PBEsol gives the point defect V$_{\mathrm{B}}^{0}$ (site 4 of 5) in B$_{5}$N$_{2}$PAs$_{2}$ (space group Cm) (30-atom cell, from the pure elements) (remark: doubtful: a reported test of magnetic order or of stability may not show what is said of it) a formation energy E$_{f}$ of 0.38 eV.